Relaxed structures from a DFT study of interstitial Cu at the P core of the 30° Shockley partial in GaP (F-43m)

They can include metastable forms and reference structures, such as a clean host or a free molecule. Learned potentials proposed many of the starting structures, and made any amorphous part.

The defect in the dipole's cell (CuGa288P288, charge +1), relaxed in r2SCAN:
577
Lattice="20.6184 -18.908 0.9328 19.5518 18.908 -0.8187 0 0 15.4207" pbc="T T T"
P 12.016 9.063 -0.342
Ga 27.622 9.826 -0.276
P 16.544 5.894 -0.164
Ga 12.037 6.701 -0.25
Ga 25.443 6.67 -0.196
P 18.743 9.035 -0.154
P 25.412 9.028 -0.2
Ga 14.269 9.833 -0.216
P 14.288 12.195 -0.197
P 21.072 2.741 -0.066
Ga 16.611 3.536 -0.109
Ga 23.29 3.529 -0.091
P 23.225 5.887 -0.144
Ga 18.78 6.677 -0.14
Ga 20.973 9.816 -0.15
P 20.97 12.175 -0.116
Ga 16.533 12.974 -0.124
Ga 23.191 12.957 -0.144
P 23.211 15.317 -0.072
Ga 21.182 0.383 0.045
P 16.593 15.333 -0.042
Ga 18.834 16.134 -0.017
Ga 14.638 0.385 0.057
Ga 25.827 -2.745 0.229
P 12.483 -0.455 0.16
Ga 12.497 -2.826 0.284
P 28.166 -6.665 0.388
P 30.426 -3.446 0.388
Ga 10.316 -6.065 0.452
Ga 30.406 -5.829 0.482
P 10.346 -3.748 0.459
P 8.069 -6.74 0.571
Ga 5.862 -2.795 0.689
Ga 32.695 -2.699 0.827
P 5.906 -0.415 0.824
Ga 3.757 0.421 0.928
P 39.644 -0.407 1.06
Ga 37.44 0.396 1.118
P 32.869 -0.355 1.228
P 4.054 2.772 1.156
Ga 6.318 3.54 1.225
P 6.377 5.904 1.316
Ga 33.164 3.603 1.441
P 33.2 5.952 1.477
Ga 8.611 6.684 1.539
P 9.213 -0.606 1.622
P 10.989 2.688 1.631
P 30.953 2.886 1.608
Ga 28.76 6.727 1.61
P 28.743 9.073 1.631
Ga 10.895 9.872 1.566
Ga 13.216 3.526 1.742
P 13.172 5.887 1.676
P 26.56 5.9 1.723
Ga 15.411 6.685 1.747
P 15.389 9.043 1.721
Ga 24.303 9.809 1.736
P 17.727 2.745 1.843
P 24.407 2.746 1.839
Ga 26.617 3.538 1.776
P 19.889 5.887 1.795
Ga 22.115 6.67 1.784
P 22.082 9.029 1.774
Ga 17.629 9.824 1.771
P 17.639 12.184 1.805
P 24.295 12.167 1.766
Ga 19.871 12.97 1.822
P 28.887 -0.391 1.882
Ga 24.536 0.388 1.937
Ga 19.954 3.529 1.851
P 19.919 15.331 1.903
Ga 22.144 16.128 1.884
P 15.654 -0.403 2.039
P 22.323 -0.404 1.973
Ga 11.304 0.36 2.006
Ga 17.866 0.389 1.994
P 18.01 -16.143 2.121
Ga 20.231 -15.344 2.089
P 20.233 -3.544 2.108
Ga 15.78 -2.764 2.136
Ga 22.457 -2.76 2.109
P 20.293 -12.983 2.164
Ga 15.862 -12.183 2.222
Ga 22.52 -12.195 2.176
P 15.867 -9.827 2.246
P 22.547 -9.834 2.202
Ga 18.086 -9.045 2.203
Ga 24.779 -9.048 2.246
P 18.066 -6.686 2.188
P 24.776 -6.687 2.219
Ga 20.288 -5.902 2.172
P 13.575 -3.567 2.229
P 26.973 -3.534 2.198
Ga 29.205 -2.707 2.239
Ga 30.941 0.628 2.241
Ga 13.613 -5.928 2.266
Ga 27.01 -5.893 2.289
Ga 9.19 -2.897 2.312
P 29.279 -9.854 2.389
Ga 11.419 -9.079 2.372
P 11.404 -6.727 2.4
P 31.534 -6.661 2.443
Ga 6.958 -5.965 2.512
P 6.974 -3.611 2.563
Ga 7.211 0.386 2.632
Ga 33.788 -5.906 2.654
P 33.84 -3.546 2.735
Ga 36.105 -2.775 2.827
P 2.732 -0.409 2.861
Ga 0.534 0.403 2.917
P 36.339 -0.418 3.028
Ga 34.146 0.363 3.125
P 7.495 2.708 3.134
P 34.248 2.754 3.326
Ga 32.097 6.719 3.425
Ga 9.771 3.441 3.478
Ga 29.887 3.695 3.548
P 9.778 5.833 3.459
P 29.858 6.018 3.539
P 12.017 9.048 3.514
Ga 12.014 6.673 3.569
Ga 14.262 9.834 3.636
Ga 27.634 9.831 3.577
P 14.352 2.74 3.706
P 27.728 2.756 3.697
Ga 16.592 3.529 3.75
P 16.533 5.889 3.685
P 23.232 5.889 3.709
Ga 18.768 6.674 3.715
Ga 25.45 6.68 3.656
P 18.744 9.033 3.7
P 25.418 9.038 3.654
Ga 20.974 9.818 3.705
P 14.28 12.198 3.661
P 20.981 12.18 3.737
Ga 16.524 12.974 3.735
Ga 23.206 12.967 3.71
Ga 27.802 0.374 3.826
P 21.076 2.743 3.787
Ga 23.292 3.53 3.761
P 16.576 15.333 3.823
P 23.257 15.333 3.78
Ga 18.814 16.131 3.843
P 19.005 -0.403 3.912
P 25.605 -0.404 3.903
Ga 14.476 0.387 3.935
Ga 21.213 0.386 3.892
P 21.33 -16.138 4.011
Ga 23.565 -15.34 4.023
Ga 19.115 -2.761 4.027
P 12.233 -0.422 4.046
Ga 16.902 -15.348 4.065
P 16.96 -12.984 4.133
P 23.637 -12.98 4.105
Ga 19.18 -12.195 4.1
P 19.197 -9.833 4.128
Ga 21.422 -9.047 4.126
P 21.409 -6.688 4.108
Ga 16.953 -5.909 4.118
Ga 23.639 -5.906 4.132
P 16.902 -3.55 4.059
P 23.587 -3.548 4.06
Ga 12.44 -2.779 4.142
Ga 25.816 -2.753 4.092
Ga 25.874 -12.195 4.17
P 25.913 -9.83 4.185
Ga 14.758 -9.054 4.186
P 14.739 -6.699 4.178
P 28.171 -6.663 4.241
P 30.441 -3.442 4.238
P 12.546 -9.846 4.268
Ga 28.153 -9.037 4.294
Ga 10.261 -5.907 4.316
Ga 30.412 -5.827 4.334
P 10.222 -3.514 4.329
P 8.062 -6.722 4.427
Ga 5.934 -2.794 4.537
P 6.185 -0.425 4.633
Ga 32.732 -2.73 4.669
Ga 3.938 0.395 4.75
Ga 31.01 0.624 4.722
P 39.579 -0.408 4.931
Ga 37.379 0.399 5.001
P 4.087 2.759 5
P 33.061 -0.412 5.073
Ga 6.339 3.532 5.057
P 6.391 5.899 5.16
Ga 33.185 3.608 5.277
P 33.208 5.956 5.333
Ga 8.635 6.67 5.341
P 30.989 2.87 5.425
Ga 10.892 9.87 5.412
P 10.942 2.67 5.499
P 13.153 5.876 5.519
Ga 28.755 6.735 5.49
P 28.742 9.079 5.495
Ga 13.191 3.507 5.598
Ga 26.608 3.542 5.612
P 19.889 5.887 5.647
P 26.556 5.904 5.578
Ga 15.398 6.672 5.594
Ga 22.114 6.669 5.636
P 15.385 9.035 5.571
P 22.08 9.027 5.628
Ga 17.625 9.819 5.624
Ga 24.302 9.805 5.592
P 24.29 12.161 5.626
P 29.065 -0.34 5.728
P 17.73 2.746 5.692
P 24.4 2.746 5.695
Ga 19.955 3.53 5.703
P 17.641 12.179 5.655
Ga 19.872 12.969 5.672
P 19.925 15.33 5.747
Ga 22.15 16.133 5.723
P 15.673 -0.406 5.832
P 22.301 -0.406 5.844
Ga 17.878 0.39 5.813
Ga 24.505 0.387 5.817
Ga 20.22 -15.342 5.947
P 17.996 -16.141 5.98
P 20.289 -12.981 6.02
Ga 22.516 -12.188 6.03
P 18.065 -6.685 6.049
Ga 20.287 -5.904 6.031
P 13.576 -3.569 6.047
P 20.23 -3.545 5.969
P 26.995 -3.516 6.049
Ga 15.78 -2.766 5.974
Ga 22.453 -2.762 5.969
Ga 11.172 0.36 6.047
Ga 15.867 -12.18 6.076
P 15.868 -9.824 6.106
P 22.547 -9.827 6.057
Ga 18.087 -9.044 6.062
Ga 24.781 -9.041 6.1
P 24.783 -6.679 6.074
Ga 13.616 -5.929 6.105
Ga 27.021 -5.88 6.141
Ga 29.233 -2.675 6.086
P 29.28 -9.861 6.242
Ga 11.419 -9.082 6.195
P 11.407 -6.732 6.192
P 31.531 -6.661 6.299
Ga 6.951 -5.976 6.378
Ga 9.157 -2.892 6.377
Ga 33.783 -5.904 6.518
P 6.95 -3.627 6.456
P 33.827 -3.543 6.614
P 2.763 -0.402 6.649
Ga 36.089 -2.764 6.694
Ga 0.559 0.403 6.724
Ga 7.081 0.404 6.683
P 36.27 -0.402 6.925
Ga 34.059 0.421 7.048
P 7.456 2.736 7.007
P 9.154 -0.597 7.063
P 34.236 2.786 7.192
Ga 9.746 3.462 7.333
P 9.77 5.846 7.304
Ga 32.089 6.725 7.279
Ga 29.894 3.591 7.382
P 29.874 5.95 7.385
Ga 12.011 6.677 7.409
P 12.017 9.051 7.364
Ga 27.622 9.826 7.435
P 27.71 2.773 7.542
P 16.538 5.896 7.534
Ga 25.443 6.67 7.514
P 25.412 9.028 7.51
Ga 14.264 9.831 7.485
P 14.288 12.193 7.512
Ga 27.88 0.421 7.619
P 14.374 2.741 7.553
P 21.071 2.741 7.643
Ga 16.602 3.54 7.599
Ga 23.29 3.529 7.619
P 23.225 5.887 7.565
Ga 18.772 6.676 7.566
P 18.742 9.034 7.554
Ga 20.971 9.815 7.56
P 20.97 12.175 7.594
Ga 16.531 12.973 7.584
Ga 23.191 12.956 7.566
P 23.211 15.317 7.638
P 25.666 -0.393 7.73
P 16.593 15.333 7.668
Ga 18.834 16.133 7.693
P 18.966 -0.401 7.774
Ga 14.628 0.393 7.764
Ga 21.182 0.383 7.755
P 21.337 -16.139 7.855
Ga 16.902 -15.345 7.928
Ga 23.572 -15.343 7.862
P 16.885 -3.544 7.915
P 23.596 -3.542 7.912
Ga 19.102 -2.759 7.883
Ga 25.827 -2.745 7.939
P 12.472 -0.444 7.853
P 16.96 -12.982 7.991
P 23.638 -12.982 7.95
Ga 19.181 -12.194 7.957
Ga 25.876 -12.203 8.008
P 19.2 -9.832 7.984
P 25.912 -9.836 8.038
Ga 14.747 -9.05 8.042
Ga 21.425 -9.046 7.982
P 14.723 -6.691 8.035
P 21.414 -6.686 7.963
Ga 16.941 -5.905 7.974
Ga 23.644 -5.901 7.985
Ga 12.493 -2.813 7.99
P 12.526 -9.826 8.123
Ga 28.15 -9.039 8.137
P 28.167 -6.665 8.096
P 30.426 -3.446 8.098
Ga 10.315 -6.063 8.162
Ga 30.407 -5.829 8.188
P 10.346 -3.746 8.168
P 8.069 -6.74 8.281
Ga 5.861 -2.796 8.397
Ga 32.695 -2.699 8.536
P 5.903 -0.416 8.53
Ga 3.754 0.421 8.637
P 39.644 -0.407 8.77
Ga 37.44 0.396 8.828
P 32.869 -0.355 8.938
P 4.051 2.772 8.863
Ga 6.313 3.541 8.916
P 6.369 5.904 9.025
Ga 8.603 6.692 9.147
Ga 33.164 3.602 9.151
P 33.2 5.952 9.187
P 9.211 -0.605 9.327
P 10.989 2.693 9.316
P 30.953 2.886 9.319
Ga 28.76 6.727 9.321
P 28.743 9.074 9.342
Ga 10.894 9.873 9.259
Ga 13.215 3.529 9.437
P 13.171 5.889 9.356
P 26.56 5.9 9.433
Ga 15.412 6.686 9.443
P 15.389 9.044 9.426
Ga 24.303 9.809 9.446
P 17.727 2.745 9.548
P 24.407 2.746 9.549
Ga 26.617 3.538 9.486
P 19.889 5.887 9.5
Ga 22.115 6.67 9.493
P 22.081 9.029 9.483
Ga 17.629 9.824 9.479
P 17.639 12.184 9.514
P 24.295 12.167 9.476
Ga 19.87 12.97 9.532
P 28.887 -0.391 9.593
Ga 24.536 0.388 9.647
Ga 19.954 3.529 9.559
P 19.918 15.331 9.613
Ga 22.144 16.128 9.594
P 15.652 -0.402 9.743
P 22.323 -0.404 9.683
Ga 11.301 0.367 9.703
Ga 17.865 0.389 9.702
P 18.01 -16.143 9.831
Ga 20.231 -15.344 9.799
P 20.233 -3.544 9.818
Ga 15.779 -2.763 9.845
Ga 22.457 -2.76 9.82
P 20.293 -12.983 9.874
Ga 15.862 -12.183 9.932
Ga 22.52 -12.195 9.883
P 22.546 -9.834 9.912
Ga 18.086 -9.045 9.913
P 18.066 -6.686 9.898
P 24.776 -6.687 9.929
Ga 20.289 -5.903 9.882
P 13.573 -3.562 9.935
P 26.973 -3.534 9.908
Ga 29.205 -2.707 9.948
P 15.867 -9.827 9.956
Ga 24.778 -9.048 9.953
Ga 13.612 -5.924 9.976
Ga 27.01 -5.893 9.997
Ga 9.189 -2.895 10.02
Ga 30.941 0.628 9.952
P 29.276 -9.848 10.099
Ga 11.419 -9.078 10.082
P 11.404 -6.726 10.11
P 31.533 -6.66 10.151
Ga 6.957 -5.964 10.222
P 6.974 -3.611 10.272
Ga 7.208 0.376 10.337
Ga 33.788 -5.905 10.361
P 33.84 -3.546 10.445
Ga 36.106 -2.775 10.537
P 2.732 -0.41 10.571
Ga 0.533 0.403 10.628
P 36.339 -0.417 10.738
Ga 34.146 0.363 10.835
P 7.47 2.703 10.838
P 34.248 2.753 11.036
Ga 9.736 3.416 11.132
P 9.761 5.846 11.149
Ga 32.097 6.719 11.135
P 29.858 6.018 11.249
Ga 12.041 6.71 11.229
P 12.016 9.068 11.223
Ga 29.887 3.695 11.258
Ga 14.268 9.839 11.339
Ga 27.634 9.831 11.287
P 14.358 2.737 11.399
P 27.728 2.756 11.407
P 16.539 5.886 11.382
P 23.231 5.89 11.419
Ga 18.777 6.674 11.421
Ga 25.45 6.68 11.366
P 18.744 9.034 11.409
P 25.418 9.038 11.364
Ga 20.975 9.819 11.415
P 14.281 12.202 11.371
P 20.981 12.18 11.447
Ga 16.526 12.975 11.444
Ga 23.206 12.967 11.42
Ga 27.802 0.374 11.536
P 21.077 2.743 11.496
Ga 16.601 3.525 11.458
Ga 23.293 3.53 11.471
P 16.576 15.334 11.533
P 23.256 15.332 11.491
P 19.005 -0.403 11.621
P 25.605 -0.404 11.614
Ga 14.482 0.383 11.643
Ga 21.213 0.386 11.601
Ga 18.815 16.131 11.553
P 21.33 -16.138 11.721
Ga 23.564 -15.34 11.731
Ga 19.116 -2.761 11.737
P 12.233 -0.417 11.75
Ga 16.902 -15.349 11.776
P 16.96 -12.984 11.844
P 23.634 -12.98 11.815
Ga 19.18 -12.195 11.81
P 19.197 -9.833 11.838
Ga 21.422 -9.047 11.836
P 21.409 -6.688 11.819
Ga 16.953 -5.909 11.828
Ga 23.639 -5.906 11.842
P 16.902 -3.55 11.768
P 23.587 -3.548 11.77
Ga 25.816 -2.754 11.802
Ga 25.868 -12.191 11.875
P 25.91 -9.828 11.896
Ga 14.758 -9.053 11.895
P 14.738 -6.698 11.887
P 30.441 -3.442 11.948
Ga 12.44 -2.779 11.851
P 12.546 -9.845 11.978
Ga 28.147 -9.034 11.999
P 28.17 -6.661 11.951
Ga 10.261 -5.907 12.026
Ga 30.411 -5.827 12.042
P 10.222 -3.512 12.038
P 8.062 -6.721 12.137
Ga 5.934 -2.797 12.247
P 6.184 -0.427 12.341
Ga 32.732 -2.73 12.379
Ga 31.01 0.624 12.432
Ga 3.936 0.393 12.46
P 39.58 -0.408 12.642
Ga 37.379 0.399 12.712
P 4.082 2.757 12.711
P 33.061 -0.412 12.783
Ga 6.331 3.529 12.767
P 6.373 5.895 12.871
Ga 33.185 3.608 12.987
P 33.208 5.956 13.043
Ga 8.591 6.698 13.049
P 30.989 2.87 13.136
Cu 10.948 5.053 13.103
Ga 10.892 9.876 13.126
P 10.927 2.647 13.191
P 13.185 5.891 13.238
Ga 28.755 6.735 13.2
P 28.742 9.079 13.205
Ga 13.245 3.477 13.312
Ga 26.608 3.542 13.323
P 26.556 5.904 13.289
Ga 15.47 6.695 13.304
Ga 22.116 6.669 13.346
P 15.387 9.046 13.282
P 22.081 9.027 13.339
Ga 17.633 9.823 13.334
Ga 24.302 9.805 13.302
P 24.29 12.162 13.337
P 29.065 -0.341 13.438
P 17.733 2.745 13.402
P 24.399 2.746 13.406
Ga 19.959 3.529 13.413
P 19.89 5.887 13.357
P 17.642 12.182 13.366
Ga 19.874 12.97 13.383
Ga 22.151 16.133 13.434
P 15.675 -0.408 13.541
Ga 17.882 0.387 13.523
Ga 24.505 0.387 13.527
P 19.925 15.331 13.457
P 22.301 -0.406 13.554
P 17.996 -16.141 13.69
Ga 20.22 -15.342 13.658
P 20.289 -12.981 13.731
Ga 22.516 -12.187 13.742
Ga 20.287 -5.904 13.741
P 20.23 -3.546 13.679
Ga 15.782 -2.769 13.684
Ga 22.453 -2.762 13.679
Ga 15.867 -12.18 13.786
P 15.868 -9.824 13.816
P 22.546 -9.827 13.768
Ga 18.087 -9.044 13.772
Ga 24.78 -9.041 13.812
P 18.064 -6.685 13.759
P 24.783 -6.679 13.784
Ga 13.617 -5.931 13.815
P 13.577 -3.57 13.757
P 26.995 -3.516 13.76
Ga 29.233 -2.675 13.797
Ga 11.186 0.306 13.772
Ga 11.419 -9.082 13.905
P 11.407 -6.732 13.902
Ga 27.02 -5.88 13.852
P 29.278 -9.846 13.954
P 31.531 -6.658 14.01
Ga 6.952 -5.975 14.089
Ga 9.159 -2.896 14.087
Ga 33.784 -5.903 14.229
P 6.95 -3.626 14.167
P 33.827 -3.542 14.324
Ga 36.089 -2.764 14.404
P 2.764 -0.402 14.361
Ga 0.559 0.403 14.435
Ga 7.075 0.399 14.392
P 36.27 -0.401 14.636
P 7.442 2.731 14.72
P 9.152 -0.598 14.78
Ga 34.058 0.421 14.758
P 34.236 2.785 14.903
P 9.754 5.842 15.04
Ga 32.089 6.725 14.989
Ga 9.725 3.414 15.088
Ga 29.894 3.591 15.093
P 29.874 5.95 15.095
Ga 27.88 0.42 15.33
P 14.381 2.735 15.281
P 27.709 2.773 15.252
P 25.666 -0.393 15.44
P 18.967 -0.401 15.485
P 21.338 -16.139 15.567
Ga 16.902 -15.345 15.638
Ga 23.573 -15.342 15.577
P 16.885 -3.545 15.626
P 23.596 -3.542 15.623
Ga 19.102 -2.759 15.593
P 16.96 -12.981 15.702
P 23.637 -12.982 15.663
Ga 19.18 -12.194 15.668
Ga 25.874 -12.201 15.73
P 19.2 -9.832 15.694
P 25.911 -9.835 15.749
Ga 21.425 -9.045 15.693
P 14.723 -6.692 15.745
P 21.414 -6.686 15.674
Ga 16.942 -5.906 15.685
Ga 23.644 -5.901 15.697
P 12.526 -9.826 15.834
Ga 14.747 -9.051 15.751
Ga 28.148 -9.039 15.858
